DFT results

With r2SCAN+rVV10, we obtain for Cd4TeSe3 in R3m (T = 300 K) a lattice thermal conductivity (a) of 3.5 W/(m K), a lattice thermal conductivity (b) of 3.5 W/(m K) and a lattice thermal conductivity (c) of 3.2 W/(m K).
Calculations on YSb3S6 in P21/m with r2SCAN+rVV10 and r2SCAN yield an electron Frohlich coupling of 1.48, an electron polaron binding of 37 meV, an electron polaron mass of 0.70 m_e, a hole Frohlich coupling of 1.91, a hole polaron binding of 48 meV and a hole polaron mass of 1.3 m_e.
With HSE06 with spin–orbit coupling, we obtain for conduction-band electrons in delafossite silver aluminate in R-3m a Seebeck coefficient at 600 K (doping 1e+18 per cm³) of -532 μV/K, a Seebeck coefficient at 600 K (doping 1e+19 per cm³) of -336 μV/K, a Seebeck coefficient at 600 K (doping 1e+20 per cm³) of -156 μV/K and a Seebeck coefficient at 600 K (doping 1e+21 per cm³) of -49 μV/K.
With r2SCAN, we obtain for AgBiOF2 in Cmcm (at 300 K) a lattice thermal conductivity (a) of 2.4 W/(m K), a lattice thermal conductivity (b) of 1.2 W/(m K) and a lattice thermal conductivity (c) of 2.2 W/(m K).
Calculations on La2CaTe4 in I-42d with r2SCAN+rVV10 and r2SCAN yield a largest shear thickness coupling k2 of 1.9 %, a largest clamped film e31f of 0.39 C/m² and a largest harvesting figure of 0.75 GPa.
With r2SCAN+rVV10, we obtain for CdMgSe2 in P3m1 a mean on site force constant (Mg) of 95 N/m, a mean on site force constant (Cd) of 94 N/m and a mean on site force constant (Se) of 114 N/m.
With r2SCAN, we obtain for IrAlYO6 in P-31c (remark: without LO-TO splitting) a highest zone-center phonon frequency of 757 cm-1.
With r2SCAN+rVV10, we obtain for CuHo2KSe4 in Cmcm (T = 300 K) a frequency below which heat is carried in 100 nm grains (50%) of 46 cm-1 and a frequency below which heat is carried in 100 nm grains (90%) of 98 cm-1.